Simulation summary

## α-MoHg2O4 (#15), +2.4% strain along [001], no Poisson relaxation
HSE06@PBE results
remark: doubtful: the k-points may have missed a band edge, or a crossing of bands
computed band gap: 2.61 eV

## orthorhombic WVO4 (#65)
DFT-PBEsol results
remark: not the ground state
density ρ: 7.930 g/cm3
⟨dNN⟩: 1.940 Å
cell length a: 6.609 Å
lattice parameter b: 6.782 Å
c: 2.792 Å
avg. NN distance at the V site (6 neighbors): 1.949 Å

## rhombohedral Al2Ga3N5 (#160), (0001) in-plane biaxial strain of -0.75%
BLYP+D3(BJ) results
CBM effective mass: 0.24 m0

## Co3RuSi8 (Pmmm)
revPBE results
remark: doubtful: it includes the strain energy of another functional's geometry
E_f: -0.35 eV per atom

## rhombohedral BeCd4Te5 (#160)
AM05 results
remark: doubtful: it includes the strain energy of another functional's geometry
E_f: -0.33 eV per atom

## trigonal CrMoW2N4 (#164)
DFT-PBEsol results
remark: doubtful
average DOS within approximately ±0.2 eV of the Fermi level: 0.456 states/eV per atom

## rhombohedral GaMn3Li2O8 (#166), under an applied pressure of 12 GPa
DFT-r2SCAN results
cell length a: 5.573 Å
c: 14.02 Å
density ρ: 4.971 g/cm3
⟨dNN⟩: 1.876 Å
min. Ga–1NN distance: 1.950 Å
maximum first-shell Ga–neighbour separation r_max: 1.950 Å

## hexagonal Al2LaB (#180)
r2SCAN+rVV10 results
average DOS within approximately ±0.4 eV of the Fermi level: 0.441 states/eV per atom

## SnZrS4, two-dimensional (2D) nanosheet, at the lattice parameters of ZrSnSe4
DFT-r2SCAN results
computed minimum vertical band gap: 1.024 eV

## ZrS2 (P21/c)
DFT (LDA) results
E_f: -1.76 eV per atom
expt.: ZrS2 (hexagonal, P-3m1): formation enthalpy = -577.4 kJ/mol (298 K)

## orthorhombic NiCo2Rh (#25)
DFT-PBE results
computed band gap: 0.00 eV

## monoclinic MoVTaSi6 (#3), under an applied pressure of 3 GPa
DFT-PBE results
computed band gap: 0.00 eV

## orthorhombic PtTiSi (#62), (001) in-plane biaxial strain of +1.6%
DFT-HSE06 results
computed band gap: 0.23 eV

## orthorhombic Bi3N5 (#44)
SCAN results
average DOS within approximately ±0.2 eV of the Fermi level: 0.334 states/eV per atom

## orthorhombic Al5Ti3 (#47), (010) in-plane biaxial strain of +3%
DFT-PBEsol results
maximum first-shell Al–neighbour separation r_max: 2.943 Å
relative change in the (010) interplanar spacing: -2.283 %

## monoclinic GeSiN2O (#8), (001) in-plane biaxial strain of -2.4%
PET-MAD-S 1.6 (machine-learned potential) results
cell volume per atom: 12.4 Å3/atom